Calculated properties

Formula & Space group & Method & Result \\
\hline
(105) tetragonal BaPdGe$_3$ surface & I4mm & DFT-r2SCAN & E$_{surf}$ 0.86 J/m² \\
orthorhombic Hg$_2$CdTe$_2$S & Cmc2$_1$ & r2SCAN+rVV10 & enthalpy of formation -0.31 eV atom⁻¹ \\